Computed values

[a collision-limit estimate on r2SCAN-D4//PBE0-D3(BJ)] the gas-phase reaction Ga(dmap)3 → Ga(dmap)2 + dmap, dmap: 1-dimethylamino-2-propoxo (remark: not checked against measurements): log10 of an upper bound on the high-pressure rate constant in s⁻¹ (200 °C) = -16.9, log10 of an upper bound on the high-pressure rate constant in s⁻¹ (300 °C) = -10.1, log10 of an upper bound on the high-pressure rate constant in s⁻¹ (400 °C) = -5.4